r2SCAN meta-GGA predicts that W2MnFe in P4/mmm has a ΔE_f of 0.27 eV atom⁻¹.